## trigonal TaSiC2 [P3m1], pressure: 1.5 GPa
LAK results
electronic DOS in a window of about ±0.4 eV centered on the Fermi energy: 0.266 states/eV per atom

## hexagonal B2NP [P-6m2]
vdW-DF results
average electron effective mass: 0.16 m0

## laffittite (AgHgAsS3), under biaxial strain of -1.5% in the (001) plane
DFT-LDA results
average electron effective mass: 1.00 m0

## orthorhombic TaSbO5 [Amm2]
RPBE results
remark: doubtful: it includes the strain energy of another functional's geometry
heat of formation: -1.8 eV per atom

## orthorhombic SnSi2Ge3 [C2221]
GFN1-xTB (tight binding) results
bulk elastic modulus: 75 GPa

## tetragonal NaEuTl2 [P4/mmm]
SevenNet-l3i5 (machine-learned potential) results
remark: without LO-TO splitting
highest phonon wavenumber at q = 0 (without LO–TO splitting): 120 cm⁻¹

## Sn2V2Te5 [P-3m1]
DFT-LDA results
electronic DOS in a window of about ±0.2 eV centered on the Fermi energy: 0.812 states/eV per atom
spin polarization near the Fermi level: 92.83 %
largest local spin magnetic moment μ_spin: 2.648 μB

## MgGeBr6, free-standing 2D crystal
DFT (PBEsol) results
valence band maximum below the vacuum level: 7.1 eV

## Al4P3As [Pm]
PET-MAD-S 1.6+D3(BJ) (machine-learned potential) results
bulk elastic modulus: 81 GPa

## PtCuSn2 [P-3m1], +1% biaxial strain in the (0001) plane
DFT-LDA results
strain component in the direction normal to (0001): -0.816 %

## Ti2IrPtSi4 [Pm]
DFT (PBEsol) results
density: 8.713 g/cm³
mean NN distance: 2.393 Å
lattice parameter along the a axis: 4.646 Å
unit-cell edge length b: 3.810 Å
unit-cell parameter c: 6.410 Å
conventional-cell β: 91.02 deg

## triclinic Cd3Br4Cl2 [P-1], under biaxial strain of -1.2% in the (100) plane
DFT-LDA results
average electron effective mass: 0.26 m0

## tetragonal MgCu2Se2 [P-4m2], -0.5% strain applied along the [100] axis
PET-MAD-S 1.6 (machine-learned potential) results
atomic volume: 20 Å³ per atom

## trigonal GaSc2B3Sb6 [P3m1]
DFT (r2SCAN) results
heat of formation: 0.2 eV per atom

## orthorhombic Co2Pd [Immm], under biaxial strain of -3% in the (001) plane
DFT (PBEsol) results
atomic volume: 12 Å³ per atom

## VSnS2Se2, free-standing 2D crystal, uniaxial strain of -0.75% in the sheet plane, transverse to the shortest primitive vector
DFT (PBE) results
net magnetic moment μ: 0.1 Bohr magnetons per atom